Computed values

| compound | space group | case | method | remark | result |
|---|---|---|---|---|---|
| Al<sub>5</sub>GaSe<sub>3</sub>S<sub>3</sub> | - | nanosheet | PBE | doubtful | lattice constant b 19.14 angstrom |
| α-GeS | - | nanosheet, 1 ML | rev-vdW-DF2 | doubtful | lattice constant b 4.320 angstrom |
| Au | Cmcm | Ag<sub>Au</sub>, 12.5% Ag-doped, under +0.8% (11-20) epitaxial strain | PBE | - | lattice constant b 5.101 angstrom; unit-cell parameter c 4.912 angstrom; mean dopant-site bond length (CN = 12) 2.943 angstrom |
| KLiNb<sub>2</sub>O<sub>6</sub> | C2 | - | PBEsol | doubtful | lattice constant b 9.576 angstrom |
| TiO<sub>2</sub> | Pnma | Sn<sub>Ti</sub>, 1 out of 8 | PBE | - | lattice constant b 3.816 angstrom; mean dopant-site bond length (CN = 5) 2.014 angstrom |